Simulation summary

EuRhGa [P4/nmm]
functional: r2SCAN
single-crystal elastic constant C13: 30.81 GPa
single-crystal elastic constant C33: 72.25 GPa
single-crystal elastic constant C44: 20.95 GPa
maximum atom-resolved spin moment: 6.883 μ_B
Poisson's ratio (Hill): 0.267
longitudinal wave velocity of the polycrystalline aggregate: 3.387 km s⁻¹

LaKO2 [P6_3/mmc]
functional: LDA
single-crystal elastic constant C13: 34.70 GPa
single-crystal elastic constant C33: 108.0 GPa
single-crystal elastic constant C44: 19.71 GPa
Poisson's ratio (Hill): 0.301
longitudinal wave velocity of the polycrystalline aggregate: 5.020 km s⁻¹
polycrystalline shear wave velocity: 2.679 km s⁻¹

RuIrTiGe [I-4m2]
functional: HSE06
single-crystal elastic constant C13: 186.3 GPa
single-crystal elastic constant C33: 405.1 GPa
single-crystal elastic constant C44: 109.7 GPa
Poisson's ratio (Hill): 0.307
longitudinal wave velocity of the polycrystalline aggregate: 5.810 km s⁻¹
polycrystalline shear wave velocity: 3.063 km s⁻¹

GaNiMo [I4mm]
functional: HSE06
single-crystal elastic constant C13: 180.2 GPa
single-crystal elastic constant C33: 243.9 GPa
single-crystal elastic constant C44: 129.9 GPa
Poisson's ratio (Hill): 0.323
longitudinal wave velocity of the polycrystalline aggregate: 5.826 km s⁻¹
polycrystalline shear wave velocity: 2.977 km s⁻¹

InY2La [P4/mmm]
functional: r2SCAN
single-crystal elastic constant C13: 31.05 GPa
single-crystal elastic constant C33: 48.66 GPa
single-crystal elastic constant C44: 39.94 GPa
Poisson's ratio (Hill): 0.229
longitudinal wave velocity of the polycrystalline aggregate: 3.537 km s⁻¹
polycrystalline shear wave velocity: 2.097 km s⁻¹

NaLiBe2Sb2 [P-3m1]
functional: PBEsol
single-crystal elastic constant C13: 13.23 GPa
single-crystal elastic constant C33: 45.55 GPa
single-crystal elastic constant C44: 12.42 GPa
Poisson's ratio (Hill): 0.239
longitudinal wave velocity of the polycrystalline aggregate: 4.147 km s⁻¹
polycrystalline shear wave velocity: 2.429 km s⁻¹

InAg2Au [I4/mmm]
functional: PBEsol
single-crystal elastic constant C13: 97.45 GPa
single-crystal elastic constant C33: 137.1 GPa
single-crystal elastic constant C44: 37.17 GPa
polarization-averaged intraband plasma energy: 8.029 eV
ħω_p,ab: 8.395 eV
intraband plasma frequency ωp (E ∥ c): 7.242 eV

ZnPbSSe [P3m1]
functional: PBEsol
single-crystal elastic constant C13: 38.97 GPa
single-crystal elastic constant C33: 83.09 GPa
single-crystal elastic constant C44: 23.36 GPa
Poisson's ratio (Hill): 0.317
longitudinal wave velocity of the polycrystalline aggregate: 3.617 km s⁻¹
polycrystalline shear wave velocity: 1.871 km s⁻¹

TiScY [I4mm]
functional: PBEsol
single-crystal elastic constant C13: 49.69 GPa
single-crystal elastic constant C33: 82.68 GPa
single-crystal elastic constant C44: 38.64 GPa
polarization-averaged intraband plasma energy: 3.475 eV
ħω_p,ab: 3.846 eV
intraband plasma frequency ωp (E ∥ c): 2.579 eV

Zn6CdS7 [R3m]
functional: PBEsol
single-crystal elastic constant C13: 46.67 GPa
single-crystal elastic constant C33: 139.3 GPa
single-crystal elastic constant C44: 26.35 GPa
Poisson's ratio (Hill): 0.319
longitudinal wave velocity of the polycrystalline aggregate: 5.183 km s⁻¹
polycrystalline shear wave velocity: 2.670 km s⁻¹

ZnCdBe2O4 [P3m1]
functional: GAM
single-crystal elastic constant C13: 89.76 GPa
single-crystal elastic constant C33: 313.6 GPa
single-crystal elastic constant C44: 34.01 GPa
Poisson's ratio (Hill): 0.362
longitudinal wave velocity of the polycrystalline aggregate: 5.963 km s⁻¹
polycrystalline shear wave velocity: 2.772 km s⁻¹

SrCa2Ga [P4mm]
functional: PBEsol
single-crystal elastic constant C13: 17.78 GPa
single-crystal elastic constant C33: 28.48 GPa
single-crystal elastic constant C44: 18.32 GPa
polarization-averaged intraband plasma energy: 3.317 eV
ħω_p,ab: 3.330 eV
intraband plasma frequency ωp (E ∥ c): 3.290 eV

Ag2RhTi [I4/mmm]
functional: PBEsol
single-crystal elastic constant C13: 117.5 GPa
single-crystal elastic constant C33: 231.0 GPa
single-crystal elastic constant C44: 86.20 GPa
Poisson's ratio (Hill): 0.330

SrAg2Zn [R-3m]
functional: PBEsol
single-crystal elastic constant C13: 22.93 GPa
single-crystal elastic constant C33: 58.17 GPa
single-crystal elastic constant C44: 15.06 GPa
polarization-averaged intraband plasma energy: 6.083 eV
ħω_p,ab: 6.909 eV
intraband plasma frequency ωp (E ∥ c): 3.943 eV

TeAsI [P3m1]
functional: rVV10
single-crystal elastic constant C13: 16.29 GPa
single-crystal elastic constant C33: 35.74 GPa
single-crystal elastic constant C44: 13.64 GPa
Poisson's ratio (Hill): 0.264

Zn2HgMgSe4 [P3m1]
functional: PBEsol
single-crystal elastic constant C13: 37.71 GPa
single-crystal elastic constant C33: 102.6 GPa
single-crystal elastic constant C44: 14.62 GPa
Poisson's ratio (Hill): 0.348
longitudinal wave velocity of the polycrystalline aggregate: 3.778 km s⁻¹
polycrystalline shear wave velocity: 1.823 km s⁻¹